formula; system; method; remark; ¹⁷O quadrupolar coupling constant C_Q [MHz]
a-InGaZnO4 (cooling rate 3 K/ps); O atom (bonded to 2 In and 1 Ga at 1.81 to 2.13 Å), defect-free quenched configuration #7; HSE06 on r²SCAN geometries; "such values missed their lab check; a learned potential made the glass"; 4.99